{"formula": "AsMe3 adsorbed on hydroxylated α-Al2O3(0001), with 15.3 bridging OH per nm²", "case": "non-dissociative adsorption, θ = 0.73 nm⁻²", "xc": "HSE06-D3//r2SCAN+rVV10", "remark": "not checked against measurements", "adsorption energy (negative if bound) [eV]": -0.63}
{"formula": "trimethyl(pyrrolidino)silane adsorbed on amorphous SiO2 with 4.1 OH per nm²", "case": "non-dissociative adsorption, θ = 0.69 nm⁻²", "xc": "rev-vdW-DF2//r2SCAN+rVV10", "remark": "the same calculation in r2SCAN+rVV10 missed its lab check; one small patch, and a learned potential made the glass; the surface is metastable, as it has a lower form; at best metastable, as a reacted form is lower in r2SCAN+rVV10", "adsorption energy (negative if bound) [eV]": -1.12}
{"formula": "ZrCp(NMe2)3 adsorbed on hydroxylated monoclinic HfO2(-111), with 2.3 terminal OH and 2.3 bridging OH per nm²", "case": "non-dissociative adsorption, θ = 0.76 nm⁻²", "xc": "r2SCAN+rVV10", "remark": "not checked against measurements", "adsorption energy (negative if bound) [eV]": -1.59}
{"formula": "NH₃ on Si(100)(2×1) with a single NH₂ and a single H on each dimer, the NH₂ groups aligned on one side of the row", "case": "non-dissociative adsorption, θ = 0.85 nm⁻²", "xc": "HSE06-D3//r2SCAN+rVV10", "remark": "not checked against measurements", "adsorption energy (negative if bound) [eV]": -0.43}
{"formula": "SiO on Mo(321)", "xc": "rev-vdW-DF2", "remark": "this method missed its lab check", "adsorption energy (negative if bound) [eV]": -4.48, "formation energy (against H2O(g), SiH4(g) and H2(g)) [eV]": -3.17}